According to r2SCAN+U, LiTlMoF$_6$ in C2, #5 has an enthalpy of formation of -2.70 eV per atom.